Simulation summary

formula; system; functional; remark; E_f [eV/atom]
Hf2ZrTiS8; sheet; SCAN; doubtful: it includes the strain energy of another functional's geometry; -1.70